{"compound": "yttrium hafnium oxide Y₂HfO₅", "space_group": "Cmcm", "system": "(001)-oriented surface, thickness t = 10.8 Å", "method": "MACE-MPA-0 (machine-learned potential)", "surface formation energy [J m⁻²]": 1.34}
{"compound": "Ti-Pt-Zn compound Ti₂Pt₃Zn", "space_group": "C2/m", "method": "MACE-MPA-0 (machine-learned potential)", "remark": "without LO-TO splitting", "highest Γ-point phonon frequency [cm⁻¹]": 241}
{"compound": "Sc2In2S", "space_group": "R-3m", "system": "(11-20) surface, 3.5 Å film", "method": "DFT (PBEsol)", "workfunction [eV]": 3.81}
{"compound": "zirconium copper aluminum germanide Zr₃CuAl₃Ge₂", "space_group": "P6̄2m", "system": "neutral Al-on-Ge antisite (Al_Ge), 27-atom host supercell", "method": "TM", "DOS within ~0.4 eV of EF [states/eV per atom]": 0.393}
{"compound": "Ca-Pd-Cu-Zn compound CaPdCuZn", "space_group": "R3m", "system": "(112̄0)-oriented surface, thickness t = 6.4 Å", "method": "DFT (r2SCAN)", "workfunction [eV]": 3.91}
{"compound": "Ba2SrMg", "space_group": "P4/mmm", "system": "(110) surface, 18.3 Å film", "method": "MS0", "remark": "doubtful: it includes the strain energy of another functional's geometry", "surface formation energy [J m⁻²]": 0.36}
{"compound": "magnesium zinc tungsten oxide MgZn₂WO₆", "space_group": "R3", "system": "neutral Zn vacancy defect (v_Zn) (6-fold site), 40-atom host supercell", "method": "DFT (PBEsol)", "maximum local spin moment [Bohr magnetons]": 0.164}
{"compound": "tantalum oxide Ta₂O₅", "space_group": "Cmmm", "system": "Mo atom occupying a Ta lattice site (Mo_Ta), 8.33% Mo-doped", "method": "optB88-vdW", "theoretical width of the largest electronic gap close to EF [eV]": 1.454, "theoretical occupied-unoccupied gap [eV]": 0.271, "observed": "Ta2O5 (phase not stated): band gap 4.0 eV (n-type)"}
{"compound": "cobalt gold silicide Co₂AuSi₄", "space_group": "R3̄m", "system": "Ag atom occupying an Au lattice site (Ag_Au), site fraction 1/4", "method": "DFT (PBEsol)", "substitution energy E_sub [eV]": 0.58}
{"compound": "IrAg2CuAl4", "space_group": "P3m1", "method": "DFT (PBEsol)", "heat of formation [eV per atom]": -0.29}
{"compound": "Mn-Pt-Ni compound Mn₃PtNi₄", "space_group": "Cmmm", "method": "DFT (PBEsol)", "bulk modulus B [GPa]": 190}
{"compound": "LaSnSe", "space_group": "I4/mmm", "system": "neutral Sn vacancy, 30-atom cell", "method": "DFT (r2SCAN)", "DOS within ~0.4 eV of EF [states/eV per atom]": 0.495}